DFT results

Q: What does detailed balance with unit sticking on optB88-vdW//rev-vdW-DF2 give for HCl adsorbed on Si-terminated TaSi2(10-12) (remark: the same calculation in rev-vdW-DF2 missed its lab check on binding energies)?
A: The base-10 logarithm of the desorption rate constant in s⁻¹ at 200 °C is 11.3, the base-10 logarithm of the desorption rate constant in s⁻¹ at 300 °C is 11.7 and the base-10 logarithm of the desorption rate constant in s⁻¹ at 400 °C is 12.0.

Task: estimate the r2SCAN meta-GGA result for a Ga antisite on the Zn site next to an O-site vacancy in InGaZnO4 [#10] (with its cations ordered, on the O site with 3 In + 1 Zn neighbours at a mean 2.12 Å, net spin 0 μB at charge +3 and 1 μB at charge +2) (remark: one charge is never the lowest (negative U); the pair isn't bound at some charges; such barriers missed their lab check, and real ones can be far lower).
Answer: classical hole capture barrier at charge +2 from the configuration coordinate diagram 0.08 eV

Q: What does r2SCAN+rVV10//rev-vdW-DF2 give for NH3* + F* → NH2* + HF* on Mo(110) (10.7 F/nm² precoverage) (1.12 nm² cell) (remark: not checked against measurements; the layer rearranges into a higher form than its reference, and a lower one may exist; an adsorbed state may be short-lived; the layer has a lower arrangement that the search missed)?
A: The reaction energy with each species adsorbed separately is 0.71 eV.

Task: estimate the optB88-vdW//rev-vdW-DF2 result for the reaction Sc(cyclo[CCHCHCHCH])* → Sc* + cyclo[CCHCHCHCH]* on Al/Sc-terminated Al3Sc(111) precovered with 10.3 N per nm² (1.16 nm² cell) (remark: the same calculation in rev-vdW-DF2 missed its lab check on clean surfaces' barriers; the surface itself rearranges; the layer rearranges into a higher form than its reference, and a lower one may exist; the barrier may be far too high, as the path may not begin at the reactant's lowest pose; the saddle has no imaginary mode on a rigid slab; may include a further rebuilding of the surface).
Answer: energy barrier for the surface reaction from the adsorbed initial state 1.20 eV

Task: estimate the transition-state theory on ωB97M-V//r2SCAN+rVV10 result for the reaction [C6H13S]* + HfCp(NMe2)3 → NMe2* + [C6H13S]Hf(C5H5)(NMe2)2 (HfCp(NMe2)3 = (cyclopentadienyl)tris(dimethylamido)hafnium) at a full inhibitor layer of hexanethiol (bound by HexSH + OH* → C6H13S* + H2O; 4.2 per nm²) on amorphous HfO2 with 6.7 OH per nm² (1.19 nm² cell, gas at 10 Pa) (remark: not checked against measurements; a higher saddle may lie on the way; from a constrained structure, not a true saddle; one patch of a glass that a learned potential made; with estimated vibrations).
Answer: Arrhenius activation energy referenced to the adsorbed state at 250 °C 2.62 eV, log10 k_fwd (k_fwd in s⁻¹, adsorbed reactant) at 250 °C -17.1 and log10 of the probability of reaction per gas-surface collision at 250 °C -29.5

Q: What does transition-state theory on optB88-vdW//r2SCAN+rVV10 give for the reaction O-H* + MoCl5 → O-MoCl4* + HCl at a full inhibitor layer of trimethoxy(phenyl)silane (bound by SiPh(OMe)3 + H* → SiC8H11O2* + CH4O; 2.1 per nm²) on amorphous SiO2 with 4.1 OH/nm² (1.45 nm² cell, gas at 10 Pa) (remark: not checked against measurements; an unconfirmed saddle; one patch of a glass that a learned potential made; the slab has a lower form; with estimated vibrations)?
A: The log10(r_net / s⁻¹) per site at 250 °C, competing reactions neglected is -1.5, the log10(r_net / s⁻¹) per site at 400 °C, competing reactions neglected is -1.4 and the log10(r_net / s⁻¹) per site at 550 °C, competing reactions neglected is -1.3.

Q: What does PBE0-D3(BJ) give for gaseous ZrF4(thf) (thf: tetrahydrofuran)?
A: The r_min(Zr–F), centre to ligand is 1.905 Å, the largest Zr-F separation between central Zr and a ligand F is 1.915 Å, the r(Zr-O) between the central atom and the ligand is 2.325 Å, the IAO atomic charge at the Zr center is 1.93 e and the central-atom Zr charge from Bader charge analysis is 2.80 e.

Q: What does RPBE//r2SCAN+rVV10 give for the reaction H(g) → H(surface) on clean (2×2) adatom-reconstructed Si(111) surface, with rest atoms, after uptake of 10.4 H atoms/nm² (1.53 nm² cell) (remark: r2SCAN+rVV10 missed its lab check on metals; a rebuilt layer, which a real surface needn't reach)?
A: The coverage-averaged reaction energy, 0 → this coverage is -2.92 eV.

Task: estimate the r2SCAN meta-GGA result for oxygen vacancy with 2 incorporated fluorine atoms near the interface of amorphous Al2O3 on amorphous InGaZnO4 (1.5 Å into the amorphous InGaZnO4 from interface 1) (remark: one site in one model; the carrier is trapped on other atoms nearby; not checked against measurements).
Answer: total energy gain from adding 2 free F atoms, charge state 0 throughout 10.09 eV

Task: estimate the HSE06 hybrid DFT result for missing O atom with S added, near the boundary of amorphous SiO2 on amorphous InGaZnO4 (model 2) (5.7 Å into the amorphous SiO2 from interface 1) (remark: one site in one model; shallow levels aren't counted).
Answer: stable charge state at the VBM of amorphous InGaZnO4 1 e and equilibrium defect charge in the n-type limit, E_F = E_C of amorphous InGaZnO4 0.00 e

Q: What does HISS give for a regular As-As bond near the interface of Al2O3 on As-terminated In0.5Ga0.5As(001) (1.2 Å into the In0.5Ga0.5As from interface 2, the lower As-terminated (001) face of In0.5Ga0.5As against Al2O3, at a site bonded to 1 Al + 1 As + 1 Ga + 1 In) (remark: one site in one model; one charge is only metastable; a lower state of another sort isn't counted; includes a wider rearrangement of the stack; the same calculation in HSE06 missed its lab check)?
A: The +1/0 trap level above the In0.5Ga0.5As valence band edge is -0.06 eV.

Task: estimate the B2GP-PLYP-D3(BJ)//ωB97X-D3(BJ) result for the gas-phase dissociation GaMe2Br → GaMeBr + CH3 (remark: not checked against measurements).
Answer: bond strength (BDE, 0 K) 3.12 eV

Q: What does PBE0-D3(BJ) give for the gas-phase reaction AlH2(iPr) → AlH2 + iPr?
A: The Al-C internuclear distance to the outgoing ligand in the undissociated reactant is 1.967 Å, the summed Wiberg-Mayer bond order to the departing ligand is 0.82, the relaxed force constant of the breaking bond is 213 N/m, the total Bader charge of the departing ligand in the reactant complex is -0.74 e and the unrelaxed electronic dissociation energy is 333 kJ/mol.

Task: estimate the ωB97M-V//ωB97X-D3(BJ) result for gaseous YH(OEt) (name: ethoxohydridoyttrium) (remark: not checked against measurements).
Answer: adiabatic electron affinity (AEA) 0.78 eV

Q: What does harmonic transition-state theory on optB88-vdW//rev-vdW-DF2 give for the reaction Ru(C6H6)(chd)* → Ru(cyclo[CH2CHCHCHCHCH])(C6H6)* + H* on Ru(0001) (chd: 1,3-cyclohexadiene) (remark: the same calculation in rev-vdW-DF2 missed its lab check on barriers)?
A: The log10 k_fwd (s⁻¹) at 200 °C is 1.8, the log10 k_fwd (s⁻¹) at 300 °C is 3.7, the log10 k_fwd (s⁻¹) at 400 °C is 5.0, the log10 of the backward rate constant in site⁻¹ s⁻¹ at 300 °C and unit coverages is -17.3 and the common logarithm of the reaction probability per molecule striking the surface from the gas at 300 °C is -0.1.

Task: estimate the r2SCAN on r2SCAN+rVV10 geometries result for one NO molecule in Si36N22C28H54 model of a-SiCN:H at 39 at% H (remark: not checked against measurements; the glass is a bond-switching model; the search can miss sites where the gas takes an electron or reacts).
Answer: binding energy at the deepest site in the host (free gas as zero, negative if bound, median across 5 cells) -0.12 eV